Computed values

Within r²SCAN, Mn at the (11-22)[1-100] symmetric tilt grain boundary in hcp Ru (substituting for Ru 2.3 Å from the boundary plane, one solute atom per 0.95 nm²) (remark: this method missed its lab check) is found to have a segregation energy from a substitutional site in bulk Ru (negative if bound) of -0.04 eV.

Si at the coincidence interface of Ru(0001) with Ti-terminated TiN(111) (substituting on the most open Ru site, one solute atom per 1.01 nm², matched at 16:13 surface cells, rotated by 13.9°, TiN strained by 0.3% and 0.3%) was studied in r²SCAN (remark: not checked against measurements; an idealized interface, with no sites tried inside the TiN), where its segregation energy from a substitutional site in bulk Ru (negative if bound) equals -0.41 eV.

Within GGA-PBEsol, Cu at the coincidence interface of Ru(0001) with Ta-terminated WC-type TaN(0001) (one solute atom per 1.01 nm², matched at 16:13 surface cells, rotated by 13.9°, TaN strained by 2.2% and 2.2%) (remark: not checked against measurements; an idealized interface, with no sites tried inside the TaN) is found to have a segregation energy from a substitutional site in bulk Ru (negative if bound) (most stable site) of -0.75 eV.